Computed values

Na8Mo2N4SO3 (space group P1, triclinic); PET-MAD-S 1.6 (machine-learned potential) (remark: doubtful: the cell and its end members may not have kept one structure); Na4MoN2O2–Na4MoN2S2 mixing energy (P-1 endmembers as reference): 17.84 meV atom⁻¹